Simulation summary

[rev-vdW-DF2] Al(acac)(CH3)(ads) → Al(CH3)(ads) + acac(ads) on Rh(100), acac: acetylacetonate (remark: this method missed its lab check): activation barrier relative to the adsorbed reactant = 1.14 eV
[ωB97M-V/C-PCM//B3LYP-D4] aqueous cleavage of the Si-O bond of Si(OH)-O at a corner of the cube Si8O12, whose other corners bear H (a cluster model of SiO2) by HF with H3O⁺, explicit solvation by 3 extra waters, 1 molar etchant in preassociated form, associative channel (remark: this method missed its lab check; the change with temperature is unreliable): log10 of the pseudo-first-order Eyring rate constant per bond in s⁻¹ at 80 °C and 1 mol/L preassociated etchant = -1.5
[HSE06 on r²SCAN geometries] amorphous In-Ga-Zn oxide (In:Ga:Zn = 1:4:1), O atom (bonded to 1 In and 2 Ga; 3.08 Å from the defect) at an O vacancy holding one H (charge -1; as H on metal; the missing O was bonded to 3 Ga and 1 Zn; nearest metals Ga at 1.5 Å, Ga at 1.8 Å, Zn at 2.2 Å, Ga at 2.4 Å and Zn at 3.4 Å) (remark: such values missed their lab check; a learned potential made the glass; it may ionize in a larger cell; metals trap two of the electrons, and in HSE06 such forms are almost never as stable as charge +1): NQCC C_Q for ¹⁷O = 5.49 MHz
[optB86b-vdW on r²SCAN geometries] Ni2Al3 (No. 164), Be diffusing by the vacancy mechanism, Ni-substitutional, in a pair with V_Ni, rich limits at Δμ_i = 0 or zero vacancy formation energy, whichever is reached first, without other compounds (remark: the same calculation in r2SCAN missed its lab check; the whole cell distorts, so it may depend on the cell's size; an upper bound; diffusion in real samples may be far faster): Ni-rich activation energy for diffusion via equilibrium vacancies = 4.34 eV, Al-rich activation energy for diffusion via equilibrium vacancies = 2.80 eV
[LAK on r²SCAN geometries] non-crystalline In-Ga oxide of metal composition In:Ga = 1:1, O atom (bonded to 1 In and 2 Ga; 3.51 Å from the defect) at an O vacancy with one H 2.6 Å away (charge -1; as H on metal; the missing O was bonded to 2 In and 1 Ga; the metals nearest to the vacant site are Ga at 1.6 Å, In at 1.9 Å, In at 2.0 Å, Ga at 3.6 Å and In at 3.7 Å) (remark: such values missed their lab check; a learned potential made the glass; metals trap two of the electrons, and in HSE06 such forms are almost never as stable as charge +1): NQCC C_Q for ¹⁷O = 4.97 MHz
[DFT (r2SCAN)] ZrSi2 (Cmcm), Cl trapped at a vacancy of Zr, Cl next to 3 Zr and 7 Si, host Si displaced off the lattice sites: nearest Cl–Zr separation = 2.70 Å, nearest Cl–Si separation = 2.75 Å, distance from Cl to the nearest ideal Si lattice site (vacant) = 0.22 Å, d(Cl–nearest vacant Zr site) = 3.0 Å
[r²SCAN on HSE06 geometries] monoclinic HfO2 (P21/c), Ba on Hf's site next to a vacancy of O, charge +1, spin 1/2, on the O site with 3 Hf at a mean 2.08 Å, about C1 symmetry, nucleus: Ba with 8 O at 2.40 to 3.35 Å, part of the defect, 2.42 Å from the atom with the most spin (remark: this charge is never the stable one; the isotropic part lacks core polarization): isotropic ¹³⁷Ba hyperfine coupling a = 104 MHz, anisotropic ¹³⁷Ba hyperfine parameter b (A∥ = a + 2b) = 43.9 MHz
[ωB97X-D3(BJ)] the reactant complex of the gas-phase ligand exchange TiH(N(CH3)2)2Cl + SiH4 → TiH2(N(CH3)2)2 + SiH3Cl, singlet: ΔS(298 K, 1 bar) relative to separated reactants = -115.4 J/(mol K), Hirshfeld fragment charge (first reactant) = 0.02 e
[r²SCAN+rVV10] Be and Zr co-doped wurtzite GaN (8.33% and 8.33% of cation sites, respectively), cell relaxed to zero stress, single Ga40Be4Zr4N48 SQS, lowest-energy polarization inversion path found with no imposed uniformity, 48 f.u. (remark: not checked against measurements): polarization reversal barrier = 103.1 meV per formula unit
[LDA on r²SCAN+rVV10 geometries] Ru(0001)/w-AlN(0001)/Ru(0001) junction in short circuit, 8 cation planes thick, hcp Ru strained to fit the film, abrupt single-domain model, with 1/3 N added for each outermost cation at its top interface, polarized away from the top interface (remark: not checked against measurements; sensitive to the k-mesh in the reference capacitor): shift in the top-electrode electron injection barrier, referenced to the stoichiometric interface = -0.48 eV
[harmonic transition-state theory on r²SCAN+rVV10//rev-vdW-DF2] reaction AlH3(N(CH3)3)* → AlH2(N(CH3)3)* + H* on Al/Rh-terminated RhAl(110) precovered with 3.0 CH2CHCH2 per nm², lateral cell area: 1.01 nm² (remark: the same calculation in rev-vdW-DF2 missed its lab check on clean surfaces' barriers; may be too fast, as any rise to the separated fragments isn't counted): base-10 logarithm of the forward reaction rate constant in s⁻¹ at 200 °C = 10.9, base-10 logarithm of the forward reaction rate constant in s⁻¹ at 300 °C = 11.3, base-10 logarithm of the forward reaction rate constant in s⁻¹ at 400 °C = 11.5, log10 of the reactive uptake coefficient at 300 °C, excluding site blocking by the layer = 0.0
[optB86b-vdW] monolayer HfS2 on a polar monolayer of CuGaP2Se6, √3×√3 on 1×1 cells, rotated by 30°, the polar layer strained to fit, the polar layer's dipole towards HfS2, which lies on its side with the Cu (remark: not checked against measurements; the polarity is only the starting one, as the polar layer doesn't keep both): vacuum-to-vacuum electrostatic potential step (top minus bottom) = 0.141 V
[DFT (r2SCAN)] amorphous In-Ga oxide (In:Ga = 3:1), Ga atom (bonded to 5 O; 2.55 Å from the defect) at interstitial H (charge -1; as a hydroxyl; nearest metals In at 2.4 Å, Ga at 2.6 Å, In at 2.6 Å, In at 2.7 Å and In at 2.8 Å) (remark: such values missed their lab check; a learned potential made the glass; it may ionize in a larger cell; metals trap two of the electrons, and in HSE06 such forms are almost never as stable as charge +1): C_Q(⁷¹Ga) = 12.7 MHz, electric-field-gradient (EFG) asymmetry η = 0.80
[PBEsol on r²SCAN geometries] Ti2N (No. 136), interstitial Zn (remark: not checked against measurements): solution energy of Zn relative to bulk Zn = 3.81 eV
[B2GP-PLYP-D3(BJ)//ωB97X-D3(BJ)] ion-pair production in the gas phase (e + SbCl2(NiPr2) → SbCl(NiPr2)⁺ + Cl⁻ + e) (remark: not checked against measurements): thermodynamic threshold (T = 0 K) = 6.44 eV
[RPBE//r²SCAN+rVV10] C54-TiSi2(001), restructured from the clean surface, after adsorbing 11.5 O per nm², removal of one surface atom as Ti(g), A = 1.57 nm² per surface cell (remark: not checked against measurements; a rebuilt layer, which a real surface needn't reach; an upper bound; r2SCAN+rVV10's magnetism here may be an artefact): removal energy at the easiest site found, with any ligands taken from the surface = 6.19 eV
[HSE06 on r²SCAN geometries] amorphous phase of In-Ga-Zn-O with 2:1:3 cation stoichiometry, Zn atom (bonded to 5 O at 2.00 to 2.17 Å), pristine, quenched model 6 (remark: such values missed their lab check; a learned potential made the glass): ⁶⁷Zn NQCC (C_Q) = 11.8 MHz
[hybrid DFT (HSE06)] β-Si3N4, pair made of a Si antisite on the N site and Ti substituting for Si, charge +3, spin 1, on the N site with 3 Si at a mean 1.74 Å, about Cs symmetry, nucleus: Ti with 6 N at 2.47 to 2.61 Å and 3 Si at 2.71 to 2.80 Å, part of the defect and with the most spin: Voronoi spin population of the atom = 1.730 electrons, s contribution to the site's PAW-sphere spin magnetisation = 0.015 electrons, site-projected net spin of p character (PAW sphere) = 0.010 electrons, integrated d spin density inside the atomic PAW sphere = 1.516 electrons
[r²SCAN on HSE06 geometries] hexagonal GaN, pair made of Mn substituting for Ga and a Ga vacancy, charge 0, spin 5/2, about Cs symmetry, nucleus: Ga with 4 N at 1.93 to 1.95 Å, 4.51 Å from the atom with the most spin, mean of 2 alike (remark: may be spin-contaminated; the isotropic part lacks core polarization; in a test radical the isotropic part was over 25% off the all-electron value): ⁶⁹Ga isotropic hyperfine coupling = -20.2 MHz, b(⁶⁹Ga) (axial hf term, A∥ = a + 2b) = -0.10 MHz
[PBEsol ΔSCF on r²SCAN+rVV10 geometries] bare (110) surface of rutile SnO2, C atom (in C2H3O2; bonded to 2 O and C) of reacted acetic acid (split into C2H3O2 (on Sn) and H (on O)), 0.78 nm⁻² coverage (remark: not checked against measurements; other products may be lower; less sure, as electrons probably drifted into a level that the hole pulls down): C 1s XPS chemical shift referenced to the C atom bonded to C and 2 O in the free AcOH molecule = -0.22 eV
[harmonic transition-state theory on RPBE//rev-vdW-DF2] dissociation of adsorbed AlClF2 into adsorbed AlClF and F on the Al/Ru-terminated RuAl(110) surface: base-10 logarithm of the forward reaction rate constant in s⁻¹ at 200 °C = 7.6, base-10 logarithm of the forward reaction rate constant in s⁻¹ at 300 °C = 8.6, base-10 logarithm of the forward reaction rate constant in s⁻¹ at 400 °C = 9.3, 300 °C reverse rate constant per site at unit coverages, log10(k/s⁻¹) = 12.7, log10 of the reaction probability per incident gas molecule at 300 °C = 0.0
[HSE06-D3(BJ)//r²SCAN+rVV10] fluorinated (-111) surface of monoclinic ZrO2 with 18.0 F atoms per nm², reaction Zr(OiPr)* + 3 F* → Zr vacancy + ZrF3(OiPr)(g) at a top Zr atom (originally bonded to 6 F; already out on the surface, 6.4 Å from its lattice site), for a reconstructed variant of the surface, lateral cell area 1.33 nm² (remark: not checked against measurements; includes a rearrangement of the surface; the surface has many rebuilt forms, and lower ones may exist; the surface is metastable, as it has a lower form): E_des(etch product) = 2.54 eV
[transition-state theory with Eckart tunneling on ωB97M-V//ωB97X-D3(BJ)] homogeneous gas reaction in which Pt(CH2CHCH2)2 and GeH4 swap ligands to yield PtH(CH2CHCH2) and GeH3CH2CHCH2 (remark: not checked against measurements): high-pressure-limit log₁₀(reaction efficiency per collision) at 100 °C = -15.3, high-pressure-limit log₁₀(reaction efficiency per collision) at 200 °C = -12.9, high-pressure-limit log₁₀(reaction efficiency per collision) at 300 °C = -11.4, high-pressure-limit log₁₀(reaction efficiency per collision) at 400 °C = -10.3
[DD-PBE0 on HSE06 geometries] monoclinic ZrO2 (P21/c), F on O's site next to interstitial F, charge +1, spin 1/2, on the O site with 3 Zr at a mean 2.09 Å, about C1 symmetry: sum of F atomic spin populations = 0.13 electrons, sum of O atomic spin populations = 0.90 electrons, sum of Zr atomic spin populations = -0.03 electrons